Simulation summary

Task: estimate the r2SCAN+rVV10 result for AlInP2 (112) [zincblende (110)] deposited on PbBr2 (100).
Answer: W_sep 0.59 J m-2, minimum distance across the interface d_min 2.43 angstrom and interfacial dipole energy -0.52 eV

Task: estimate the r2SCAN meta-GGA result for CrB on AlN(10-10).
Answer: interface energy E_int 3.57 J m-2

Task: estimate the r2SCAN+rVV10 with HSE06 band edges result for P4mm BaTiO3(110) on I-42d ZnSiAs2(110).
Answer: valence band offset (BaTiO3 relative to ZnSiAs2) -3.38 eV and conduction band offset (BaTiO3 relative to ZnSiAs2) -1.78 eV

Q: What does r2SCAN with hybrid band edges give for the Si/a-DyInO3 interface (remark: a learned potential made the glass; this method failed its lab check; 4f levels left out)?
A: The conduction-band offset ΔE_c (barrier for electrons) is -0.153 eV and the valence-band offset ΔE_v (barrier for holes) is 2.871 eV.

Q: What does r2SCAN+rVV10 give for LaLuO3 (100) deposited on WC (10-10) (remark: this method missed its lab check)?
A: The film-normal component of the film material's bulk static dielectric tensor is 25.0 and the bulk electronic dielectric constant of the film material normal to the interface is 4.44.

Task: estimate the r2SCAN+rVV10 result for TiW (100) [bcc (100)] deposited on TiN (100).
Answer: W_sep 2.47 J m-2, minimum distance across the interface d_min 2.05 angstrom and V_CPD 1.02 eV

Q: What does r2SCAN+rVV10 give for P63/mmc PtSb(10-10) on R-3m KHoS2(10-14) (remark: this method failed a lab check: work of separation)?
A: The W_sep is 0.42 J m-2.

Q: What does r2SCAN+rVV10 give for RbF (100) deposited on Ba3V2O8 (01-12)?
A: The W_sep is 0.43 J m-2, the minimum distance across the interface d_min is 2.60 angstrom and the interfacial dipole energy is -0.87 eV.